Calculated properties

Within r²SCAN+rVV10, a surface Co atom (bonded to 2 H and 9 Co; 0.1 Å above the adsorbate-free surface's top heavy atom) beside reacted Si2H6 (split into H4Si2 (on Co) and 2 × H (on Co)) on pristine cobalt (0001) substrate (coverage 1.19 × 10¹⁴ cm⁻²) (remark: other products may be lower) is found to have a shortest Co–H bond of 1.76 Å, a largest bonded Co–H distance of 1.77 Å, a minimum bond distance r$_{min}$(Co–Co) of 2.44 Å and a longest Co–Co bond length of 2.47 Å.